DFT-PBEsol predicts that a (110) surface slab of Cu (ca. 8 Å thick) has a cell length a of 2.529 Å, a lattice parameter b of 3.577 Å, a mean NN distance of 2.453 Å and a geometric thickness (center to center of the outermost atoms) of 6.115 Å.
r2SCAN+SOC predicts that the (110) surface plane of C5Mo6 [C2/m] (t_film = 4.4 Å) has a vacuum work function of 3.92 eV.